{"formula": "NaBaOsReO₆(100) surface", "sg": "F4̄3m, cubic", "xc": "r2SCAN", "surface energy [J/m2]": 1.1}
{"formula": "Pm3TlC", "sg": "Pm-3m", "case": "(111) surface", "xc": "r²SCAN+rVV10", "remark": "perhaps lowered by a distortion", "surface energy [J/m2]": 1.3}